First-principles data

compound	case	theory	remark	result
indium gallium oxide (amorphous, 1 In per 2 Ga)	O atom (neighbours Ga at 1.81 Å (which has 5 O), Ga at 1.87 Å (5 O), In at 2.05 Å (7 O)), undefected host, quenched structure no. 1	r2SCAN	not checked against measurements; a learned potential made the glass	ΔE_B(O 1s, initial state) with respect to the pristine-film O average -0.47 eV
amorphous In-Ga-Zn oxide (In:Ga:Zn = 1:1:2)	O atom (bonded to 1 In, 1 Ga and 2 Zn; 3.02 Å from the defect) at interstitial H (charge -1; as a hydroxyl; nearest metals In at 2.5 Å, In at 2.6 Å, In at 2.8 Å, Zn at 2.8 Å and Ga at 3.0 Å)	r2SCAN	not checked against measurements; a learned potential made the glass; metals trap two of the electrons, and in HSE06 such forms are almost never as stable as charge +1; includes a lasting rearrangement of the glass; without the cell's charged background, about 0.2 eV higher per unit of positive charge; with the core hole its sign may differ	ΔE_B(O 1s, initial state) with respect to the pristine-film O average 0.33 eV; change in the atom's initial-state O 1s binding energy on introducing the defect 0.14 eV
amorphous InGaZnO4	O atom (bonded to 2 In and 2 Ga; 3.44 Å from the defect) at interstitial H (charge -1; as a hydroxyl; nearest metals Zn at 2.2 Å, Zn at 2.3 Å, Ga at 2.4 Å, In at 2.7 Å and In at 3.0 Å)	r2SCAN	not checked against measurements; a learned potential made the glass; it may ionize in a larger cell; metals trap two of the electrons, and in HSE06 such forms are almost never as stable as charge +1; includes a lasting rearrangement of the glass; without the cell's charged background, about 0.2 eV higher per unit of positive charge; with the core hole its sign may differ	ΔE_B(O 1s, initial state) with respect to the pristine-film O average 0.17 eV; change in the atom's initial-state O 1s binding energy on introducing the defect 0.27 eV
non-crystalline Ga2O3	O atom (bonded to 4 Ga; 3.70 Å from the defect) at interstitial H (charge +1; as a hydroxyl; nearest metals Ga at 2.4 Å, Ga at 2.6 Å, Ga at 2.6 Å, Ga at 3.1 Å and Ga at 3.4 Å)	r2SCAN	not checked against measurements; a learned potential made the glass; includes a lasting rearrangement of the glass; without the cell's charged background, about 0.2 eV higher per unit of positive charge; with the core hole its sign may differ	ΔE_B(O 1s, initial state) with respect to the pristine-film O average 0.15 eV; change in the atom's initial-state O 1s binding energy on introducing the defect 0.02 eV
non-crystalline In–Ga–Zn oxide with [In]:[Ga]:[Zn] = 1:3:2	O atom (bonded to 1 In and 2 Ga; to 2 In and 2 Ga without the defect; 2.60 Å from the defect) at an O vacancy holding one H (charge +1; as H on metal; the missing O was bonded to 2 In, 1 Ga and 1 Zn; nearest metals In at 2.1 Å, In at 2.2 Å, Ga at 2.2 Å, Zn at 2.6 Å and Zn at 3.6 Å)	r2SCAN	not checked against measurements; a learned potential made the glass; without the cell's charged background, about 0.2 eV higher per unit of positive charge; with the core hole its sign may differ	ΔE_B(O 1s, initial state) with respect to the pristine-film O average 0.24 eV; change in the atom's initial-state O 1s binding energy on introducing the defect 0.10 eV
amorphous Ga-Zn oxide (Ga:Zn = 2:1)	O atom (bonded to 2 Ga and 1 Zn; 3.52 Å from the defect) at an O vacancy (charge 0; the missing O was bonded to 3 Ga; nearest metals Ga at 1.4 Å, Ga at 1.6 Å, Ga at 2.3 Å, Zn at 3.2 Å and Ga at 3.3 Å)	r2SCAN	not checked against measurements; a learned potential made the glass; with the core hole its sign may differ	ΔE_B(O 1s, initial state) with respect to the pristine-film O average 0.18 eV; change in the atom's initial-state O 1s binding energy on introducing the defect 0.13 eV
non-crystalline In–Ga–Zn oxide with [In]:[Ga]:[Zn] = 2:1:3	O atom (bonded to 2 In, 1 Ga and 1 Zn; 2.85 Å from the defect) at an O vacancy holding two H (charge +2; as one H on metal and a hydroxyl; the missing O was bonded to 1 In and 3 Zn; nearest metals Zn at 1.7 Å, Zn at 2.2 Å, Zn at 2.2 Å, In at 2.5 Å and Zn at 3.0 Å)	r2SCAN	not checked against measurements; a learned potential made the glass; without the cell's charged background, about 0.2 eV higher per unit of positive charge; with the core hole its sign may differ	ΔE_B(O 1s, initial state) with respect to the pristine-film O average 0.69 eV; change in the atom's initial-state O 1s binding energy on introducing the defect -0.09 eV
non-crystalline In–Ga–Zn oxide with [In]:[Ga]:[Zn] = 4:1:1	O atom (bonded to 3 In and 1 Zn; 2.88 Å from the defect) at an O vacancy (charge 0; the missing O was bonded to 2 In and 1 Ga; nearest metals In at 1.6 Å, In at 1.8 Å, Ga at 2.8 Å, In at 3.2 Å and In at 3.9 Å)	r2SCAN	not checked against measurements; a learned potential made the glass; includes a lasting rearrangement of the glass; with the core hole its sign may differ	ΔE_B(O 1s, initial state) with respect to the pristine-film O average -0.11 eV; change in the atom's initial-state O 1s binding energy on introducing the defect -0.23 eV
amorphous In-Ga-Zn oxide (In:Ga:Zn = 3:1:2)	O atom (bonded to 1 In, 1 Ga and 2 Zn; 2.99 Å from the defect) at an O vacancy holding one H (charge +1; as H on metal; the missing O was bonded to 2 In and 2 Zn; nearest metals Zn at 1.9 Å, In at 2.1 Å, In at 2.9 Å, Zn at 3.1 Å and Ga at 3.1 Å)	r2SCAN	not checked against measurements; a learned potential made the glass; without the cell's charged background, about 0.2 eV higher per unit of positive charge; with the core hole its sign may differ	ΔE_B(O 1s, initial state) with respect to the pristine-film O average 0.65 eV; change in the atom's initial-state O 1s binding energy on introducing the defect 0.14 eV
indium zinc oxide (amorphous, 1 In per 3 Zn)	O atom (bonded to 2 In and 2 Zn; 3.97 Å from the defect) at interstitial H (charge -1; as a hydroxyl; nearest metals Zn at 2.4 Å, In at 2.5 Å, Zn at 2.6 Å, In at 2.6 Å and Zn at 2.8 Å)	r2SCAN	not checked against measurements; a learned potential made the glass; metals trap two of the electrons, and in HSE06 such forms are almost never as stable as charge +1; includes a lasting rearrangement of the glass; without the cell's charged background, about 0.2 eV higher per unit of positive charge; with the core hole its sign may differ	ΔE_B(O 1s, initial state) with respect to the pristine-film O average 0.06 eV; change in the atom's initial-state O 1s binding energy on introducing the defect -0.16 eV
non-crystalline In–Ga–Zn oxide with [In]:[Ga]:[Zn] = 2:2:1	O atom (bonded to 2 In and 1 Ga; to 1 In, 1 Ga and 1 Zn without the defect; 3.09 Å from the defect) at interstitial H (charge -1; as a hydroxyl; nearest metals Zn at 2.5 Å, In at 2.7 Å, In at 2.8 Å, Ga at 2.9 Å and Zn at 2.9 Å)	r2SCAN	not checked against measurements; a learned potential made the glass; it may ionize in a larger cell; metals trap two of the electrons, and in HSE06 such forms are almost never as stable as charge +1; includes a lasting rearrangement of the glass; without the cell's charged background, about 0.2 eV higher per unit of positive charge; with the core hole its sign may differ	ΔE_B(O 1s, initial state) with respect to the pristine-film O average -0.52 eV; change in the atom's initial-state O 1s binding energy on introducing the defect 0.19 eV
amorphous In-Ga-Zn oxide (In:Ga:Zn = 1:3:6)	O atom (bonded to 1 In, 1 Ga and 2 Zn; 3.20 Å from the defect) at an O vacancy (charge 0; the missing O was bonded to 1 In and 2 Zn; nearest metals Zn at 1.6 Å, Zn at 1.7 Å, In at 1.9 Å, Zn at 3.0 Å and Zn at 3.0 Å)	r2SCAN	not checked against measurements; a learned potential made the glass; with the core hole its sign may differ	ΔE_B(O 1s, initial state) with respect to the pristine-film O average -0.10 eV; change in the atom's initial-state O 1s binding energy on introducing the defect -0.08 eV
non-crystalline In–Ga–Zn oxide with [In]:[Ga]:[Zn] = 2:1:1	O atom (bonded to 3 In and 1 Zn; 3.95 Å from the defect) at interstitial H (charge -1; as H on metal; nearest metals Zn at 1.7 Å, Zn at 1.7 Å, In at 2.5 Å, Ga at 3.0 Å and Zn at 3.2 Å)	r2SCAN	not checked against measurements; a learned potential made the glass; usually not the lowest form at this charge; without the cell's charged background, about 0.2 eV higher per unit of positive charge; with the core hole its sign may differ	ΔE_B(O 1s, initial state) with respect to the pristine-film O average 0.29 eV; change in the atom's initial-state O 1s binding energy on introducing the defect 0.02 eV
amorphous In-Ga-Zn oxide (In:Ga:Zn = 4:2:3)	O atom (bonded to 1 In, 1 Ga and 2 Zn; 2.95 Å from the defect) at an O vacancy holding one H (charge +1; as H on metal; the missing O was bonded to 2 In and 1 Ga; nearest metals Ga at 1.7 Å, In at 2.2 Å, In at 2.3 Å, Zn at 2.7 Å and Zn at 3.5 Å)	r2SCAN	not checked against measurements; a learned potential made the glass; without the cell's charged background, about 0.2 eV higher per unit of positive charge; with the core hole its sign may differ	ΔE_B(O 1s, initial state) with respect to the pristine-film O average 0.38 eV; change in the atom's initial-state O 1s binding energy on introducing the defect 0.15 eV
non-crystalline In–Ga–Zn oxide with [In]:[Ga]:[Zn] = 3:1:1	O atom (bonded to 2 In and 1 Ga; to 2 In, 1 Ga and 1 Zn without the defect; 3.53 Å from the defect) at interstitial H (charge -1; as H on metal; nearest metals In at 1.8 Å, In at 2.2 Å, Ga at 2.9 Å, In at 3.0 Å and Zn at 3.7 Å)	r2SCAN	not checked against measurements; a learned potential made the glass; usually not the lowest form at this charge; includes a lasting rearrangement of the glass; without the cell's charged background, about 0.2 eV higher per unit of positive charge; with the core hole its sign may differ	ΔE_B(O 1s, initial state) with respect to the pristine-film O average 0.42 eV; change in the atom's initial-state O 1s binding energy on introducing the defect -0.13 eV
amorphous In-Ga oxide (In:Ga = 1:5)	O atom (bonded to 1 In and 3 Ga; to 1 In and 2 Ga without the defect; 2.07 Å from the defect) at an O vacancy holding one H (charge -1; as H on metal; the missing O was bonded to 3 Ga; nearest metals Ga at 2.1 Å, Ga at 2.2 Å, Ga at 2.3 Å, Ga at 3.1 Å and Ga at 3.7 Å)	r2SCAN	not checked against measurements; a learned potential made the glass; metals trap two of the electrons, and in HSE06 such forms are almost never as stable as charge +1; includes a lasting rearrangement of the glass; without the cell's charged background, about 0.2 eV higher per unit of positive charge; with the core hole its sign may differ	ΔE_B(O 1s, initial state) with respect to the pristine-film O average -0.11 eV; change in the atom's initial-state O 1s binding energy on introducing the defect 0.20 eV
non-crystalline In–Ga–Zn oxide with [In]:[Ga]:[Zn] = 5:1:6	O atom (bonded to 2 In, 1 Ga and 1 Zn; 3.56 Å from the defect) at interstitial H (charge +1; as a hydroxyl; nearest metals Zn at 2.6 Å, Ga at 2.7 Å, Zn at 2.8 Å, Zn at 2.8 Å and In at 2.9 Å)	r2SCAN	not checked against measurements; a learned potential made the glass; without the cell's charged background, about 0.2 eV higher per unit of positive charge; with the core hole its sign may differ	ΔE_B(O 1s, initial state) with respect to the pristine-film O average 0.72 eV; change in the atom's initial-state O 1s binding energy on introducing the defect 0.36 eV
non-crystalline In–Ga–Zn oxide with [In]:[Ga]:[Zn] = 2:1:2	O atom (bonded to 3 In and 1 Ga; 3.62 Å from the defect) at interstitial H (charge -1; as a hydroxyl; nearest metals In at 2.6 Å, Zn at 2.7 Å, In at 2.7 Å, In at 2.7 Å and In at 2.8 Å)	r2SCAN	not checked against measurements; a learned potential made the glass; it may ionize in a larger cell; metals trap two of the electrons, and in HSE06 such forms are almost never as stable as charge +1; includes a lasting rearrangement of the glass; without the cell's charged background, about 0.2 eV higher per unit of positive charge; with the core hole its sign may differ	ΔE_B(O 1s, initial state) with respect to the pristine-film O average -0.22 eV; change in the atom's initial-state O 1s binding energy on introducing the defect -0.10 eV
non-crystalline In–Ga–Zn oxide with [In]:[Ga]:[Zn] = 1:2:1	O atom (bonded to 1 In, 2 Ga and 1 Zn; to 1 In and 2 Ga without the defect; 3.65 Å from the defect) at interstitial H (charge -1; as a hydroxyl; nearest metals Zn at 2.3 Å, Ga at 2.4 Å, Zn at 2.9 Å, In at 2.9 Å and Ga at 3.0 Å)	r2SCAN	not checked against measurements; a learned potential made the glass; metals trap two of the electrons, and in HSE06 such forms are almost never as stable as charge +1; includes a lasting rearrangement of the glass; without the cell's charged background, about 0.2 eV higher per unit of positive charge; with the core hole its sign may differ	ΔE_B(O 1s, initial state) with respect to the pristine-film O average -0.17 eV; change in the atom's initial-state O 1s binding energy on introducing the defect 0.02 eV
non-crystalline In–Ga–Zn oxide with [In]:[Ga]:[Zn] = 1:4:1	O atom (bonded to 2 In and 1 Ga; 3.64 Å from the defect) at an O vacancy (charge 0; the missing O was bonded to 1 In and 1 Ga; nearest metals Ga at 1.6 Å, In at 1.7 Å, Ga at 2.8 Å, Zn at 3.0 Å and Ga at 3.7 Å)	r2SCAN	not checked against measurements; a learned potential made the glass; with the core hole its sign may differ	ΔE_B(O 1s, initial state) with respect to the pristine-film O average -0.69 eV; change in the atom's initial-state O 1s binding energy on introducing the defect -0.16 eV
amorphous In2O3	O atom (bonded to 4 In; 3.88 Å from the defect) at an O vacancy holding two H (charge 0; as two H on metals; the missing O was bonded to 4 In; nearest metals In at 2.1 Å, In at 2.4 Å, In at 2.7 Å, In at 2.8 Å and In at 3.5 Å)	r2SCAN	not checked against measurements; a learned potential made the glass; includes a lasting rearrangement of the glass; with the core hole its sign may differ	ΔE_B(O 1s, initial state) with respect to the pristine-film O average 0.44 eV; change in the atom's initial-state O 1s binding energy on introducing the defect 0.19 eV
non-crystalline In–Ga–Zn oxide with [In]:[Ga]:[Zn] = 1:1:4	O atom (bonded to 1 In and 3 Zn; 3.79 Å from the defect) at an O vacancy holding one H (charge -1; as H on metal; the missing O was bonded to 4 Zn; nearest metals Zn at 1.1 Å, Zn at 1.6 Å, Zn at 2.2 Å, Zn at 3.2 Å and Zn at 3.3 Å)	r2SCAN	not checked against measurements; a learned potential made the glass; metals trap two of the electrons, and in HSE06 such forms are almost never as stable as charge +1; includes a lasting rearrangement of the glass; without the cell's charged background, about 0.2 eV higher per unit of positive charge; with the core hole its sign may differ	ΔE_B(O 1s, initial state) with respect to the pristine-film O average 0.15 eV; change in the atom's initial-state O 1s binding energy on introducing the defect -0.09 eV
indium gallium oxide (amorphous, 3 In per 1 Ga)	O atom (bonded to 1 In and 2 Ga; 3.04 Å from the defect) at an O vacancy (charge 0; the missing O was bonded to 1 In and 2 Ga; nearest metals Ga at 1.6 Å, Ga at 1.9 Å, In at 2.0 Å, Ga at 3.2 Å and In at 3.2 Å)	r2SCAN	not checked against measurements; a learned potential made the glass; with the core hole its sign may differ	ΔE_B(O 1s, initial state) with respect to the pristine-film O average -0.16 eV; change in the atom's initial-state O 1s binding energy on introducing the defect -0.03 eV
non-crystalline In–Ga–Zn oxide with [In]:[Ga]:[Zn] = 5:1:3	O atom (bonded to 1 In, 1 Ga and 1 Zn; 3.36 Å from the defect) at an O vacancy (charge 0; the missing O was bonded to 2 In, 1 Ga and 1 Zn; nearest metals Ga at 1.8 Å, In at 2.1 Å, In at 2.1 Å, Zn at 2.5 Å and Ga at 3.5 Å)	r2SCAN	not checked against measurements; a learned potential made the glass; with the core hole its sign may differ	ΔE_B(O 1s, initial state) with respect to the pristine-film O average -0.22 eV; change in the atom's initial-state O 1s binding energy on introducing the defect -0.24 eV